DFT results

[HSE06 on r²SCAN geometries] amorphous mixed oxide of indium, gallium and zinc in the atomic proportions 4:2:3, Ga atom (bonded to 4 O; 2.30 Å from the defect) at an O vacancy (charge +2; the missing O was bonded to 1 In, 1 Ga and 1 Zn; nearest metals Zn at 2.2 Å, In at 2.2 Å, Ga at 2.3 Å, Zn at 3.3 Å and In at 3.4 Å) (remark: such values missed their lab check; a learned potential made the glass): nuclear quadrupole coupling constant C_Q of ⁷¹Ga = 25.4 MHz
[LAK on r²SCAN geometries] amorphous In-Ga oxide (In:Ga = 1:5), Ga atom (bonded to 5 O at 1.87 to 1.95 Å), defect-free, quenched sample 2 (remark: such values missed their lab check; a learned potential made the glass): nuclear quadrupole coupling constant C_Q of ⁷¹Ga = 7.4 MHz
[HSE06 on r²SCAN geometries] amorphous InGaZnO4 of low density (5.24 g/cm³), Ga atom (bonded to 5 O; 3.06 Å from the defect) at interstitial H (charge +1; as a hydroxyl; nearest metals In at 2.6 Å, In at 2.6 Å, In at 2.9 Å, Ga at 3.1 Å and In at 3.1 Å) (remark: such values missed their lab check; a learned potential made the glass): nuclear quadrupole coupling constant C_Q of ⁷¹Ga = -10.4 MHz
[HSE06 on r²SCAN geometries] amorphous gallium-zinc oxide (5:1 Ga:Zn), Ga atom (neighbours O at 1.85, 1.86 and 1.88 Å; H at 1.69 and 1.76 Å; nearest metal Ga at 2.86 Å; 1.64 Å from the defect) at an O vacancy holding two H (charge 0; as two H on metals; the missing O was bonded to 3 Ga; nearest metals Ga at 1.6 Å, Ga at 2.0 Å, Ga at 2.1 Å, Ga at 3.5 Å and Ga at 3.5 Å) (remark: such values missed their lab check; a learned potential made the glass): nuclear quadrupole coupling constant C_Q of ⁷¹Ga = -11.6 MHz, quadrupolar asymmetry = 0.56
[HSE06 on r²SCAN geometries] amorphous indium-gallium oxide (1:1 In:Ga), Ga atom (bonded to 5 O; 2.51 Å from the defect) at interstitial H (charge -1; as a hydroxyl; nearest metals Ga at 2.5 Å, In at 2.6 Å, In at 2.8 Å, In at 2.9 Å and In at 3.0 Å) (remark: such values missed their lab check; a learned potential made the glass; metals trap two of the electrons, and in HSE06 such forms are almost never as stable as charge +1; includes a lasting rearrangement of the glass): nuclear quadrupole coupling constant C_Q of ⁷¹Ga = -16.7 MHz
[HSE06 on r²SCAN geometries] amorphous mixed oxide of indium, gallium and zinc in the atomic proportions 2:1:1, Ga atom (bonded to 5 O; 3.93 Å from the defect) at an O vacancy (charge +2; the missing O was bonded to 3 In and 1 Zn; nearest metals In at 2.2 Å, In at 2.2 Å, In at 2.4 Å, Zn at 2.9 Å and In at 3.6 Å) (remark: such values missed their lab check; a learned potential made the glass; includes a lasting rearrangement of the glass): nuclear quadrupole coupling constant C_Q of ⁷¹Ga = 12.4 MHz
[HSE06 on r²SCAN geometries] amorphous gallium-zinc oxide (2:1 Ga:Zn), Ga atom (bonded to 6 O; 2.93 Å from the defect) at interstitial H (charge -1; as a hydroxyl; nearest metals Zn at 2.4 Å, Zn at 2.5 Å, Zn at 2.6 Å, Zn at 2.8 Å and Ga at 2.8 Å) (remark: such values missed their lab check; a learned potential made the glass; metals trap two of the electrons, and in HSE06 such forms are almost never as stable as charge +1; includes a lasting rearrangement of the glass): nuclear quadrupole coupling constant C_Q of ⁷¹Ga = -14.7 MHz
[HSE06 on r²SCAN geometries] amorphous gallium-zinc oxide (1:1 Ga:Zn), Ga atom (bonded to 4 O and 1 H; to 4 O without the defect; 1.73 Å from the defect) at an O vacancy holding two H (charge 0; as two H on metals; the missing O was bonded to 2 Ga and 1 Zn; nearest metals Ga at 1.8 Å, Zn at 1.9 Å, Ga at 2.2 Å, Zn at 3.2 Å and Ga at 3.2 Å) (remark: such values missed their lab check; a learned potential made the glass): nuclear quadrupole coupling constant C_Q of ⁷¹Ga = 10.3 MHz
[HSE06 on r²SCAN geometries] amorphous In-Ga-Zn oxide (In:Ga:Zn = 1:2:1), Ga atom (bonded to 4 O; 3.65 Å from the defect) at an O vacancy (charge +2; the missing O was bonded to 1 In, 2 Ga and 1 Zn; nearest metals Ga at 2.4 Å, Zn at 2.5 Å, In at 2.5 Å, Ga at 2.8 Å and Ga at 3.6 Å) (remark: such values missed their lab check; a learned potential made the glass): nuclear quadrupole coupling constant C_Q of ⁷¹Ga = 20.7 MHz
[HSE06 on r²SCAN geometries] amorphous Ga2O3 (a-Ga2O3), Ga atom (bonded to 4 O; 2.57 Å from the defect) at interstitial H (charge -1; as a hydroxyl; nearest metals Ga at 2.5 Å, Ga at 2.6 Å, Ga at 2.6 Å, Ga at 2.7 Å and Ga at 3.0 Å) (remark: such values missed their lab check; a learned potential made the glass; metals trap two of the electrons, and in HSE06 such forms are almost never as stable as charge +1): nuclear quadrupole coupling constant C_Q of ⁷¹Ga = 17.6 MHz
[HSE06 on r²SCAN geometries] amorphous mixed oxide of indium, gallium and zinc in the atomic proportions 2:2:1, Ga atom (bonded to 5 O at 1.84 to 2.05 Å), quenched structure 1, no defects (remark: such values missed their lab check; a learned potential made the glass): nuclear quadrupole coupling constant C_Q of ⁷¹Ga = -29.6 MHz
[HSE06 on r²SCAN geometries] amorphous mixed oxide of indium, gallium and zinc in the atomic proportions 1:1:2, Ga atom (bonded to 4 O; 3.48 Å from the defect) at interstitial H (charge +1; as a hydroxyl; nearest metals Zn at 2.3 Å, Zn at 2.5 Å, Ga at 2.5 Å, In at 2.9 Å and Ga at 3.0 Å) (remark: such values missed their lab check; a learned potential made the glass): nuclear quadrupole coupling constant C_Q of ⁷¹Ga = 16.3 MHz
[r²SCAN] amorphous mixed oxide of indium, gallium and zinc in the atomic proportions 1:3:2, Ga atom (bonded to 4 O; 3.47 Å from the defect) at interstitial H (charge -1; as a hydroxyl; nearest metals Zn at 2.4 Å, Zn at 2.5 Å, Zn at 2.8 Å, In at 2.9 Å and Ga at 2.9 Å) (remark: such values missed their lab check; a learned potential made the glass; metals trap two of the electrons, and in HSE06 such forms are almost never as stable as charge +1): nuclear quadrupole coupling constant C_Q of ⁷¹Ga = -20.1 MHz, quadrupolar asymmetry = 0.61
[LAK on r²SCAN geometries] amorphous mixed oxide of indium, gallium and zinc in the atomic proportions 1:3:6, Ga atom (neighbours O at 1.85, 1.86 and 1.91 Å; H at 1.54 Å; nearest metal Zn at 3.01 Å; 1.54 Å from the defect) at an O vacancy holding one H (charge -1; as H on metal; the missing O was bonded to 1 In, 1 Ga and 1 Zn; nearest metals Ga at 2.1 Å, Zn at 2.3 Å, Zn at 3.1 Å, In at 3.4 Å and Zn at 3.5 Å) (remark: such values missed their lab check; a learned potential made the glass; it may ionize in a larger cell; metals trap two of the electrons, and in HSE06 such forms are almost never as stable as charge +1): nuclear quadrupole coupling constant C_Q of ⁷¹Ga = -27.8 MHz, quadrupolar asymmetry = 0.60
[HSE06 on r²SCAN geometries] amorphous mixed oxide of indium, gallium and zinc in the atomic proportions 4:1:1, Ga atom (bonded to 5 O; 3.59 Å from the defect) at interstitial H (charge +1; as a hydroxyl; nearest metals In at 2.3 Å, In at 2.6 Å, Zn at 2.6 Å, In at 2.6 Å and In at 2.8 Å) (remark: such values missed their lab check; a learned potential made the glass): nuclear quadrupole coupling constant C_Q of ⁷¹Ga = 6.5 MHz
[r²SCAN] amorphous In-Ga oxide (In:Ga = 2:1), Ga atom (bonded to 5 O; 3.04 Å from the defect) at an O vacancy holding two H (charge +2; as one H on metal and a hydroxyl; the missing O was bonded to 4 In; nearest metals In at 2.1 Å, In at 2.2 Å, In at 2.3 Å, In at 2.6 Å and In at 3.6 Å) (remark: such values missed their lab check; a learned potential made the glass): nuclear quadrupole coupling constant C_Q of ⁷¹Ga = 13.4 MHz, quadrupolar asymmetry = 0.51